formula  system  functional  remark  quadrupole coupling C_Q of ¹⁷O [MHz]
amorphous InGaZnO<sub>4</sub>  O atom (bonded to 2 Ga and 1 Zn; 3.16 Å from the defect) at an O vacancy holding two H (charge 0; as two H on metals; the missing O was bonded to 1 Ga and 2 Zn; nearest metals Zn at 1.5 Å, Zn at 2.7 Å, Zn at 2.8 Å, Zn at 3.5 Å and Ga at 3.5 Å)  HSE06 on r²SCAN geometries  such values missed their lab check; a learned potential made the glass; the structure isn't a minimum in HSE06; includes a lasting rearrangement of the glass  4.91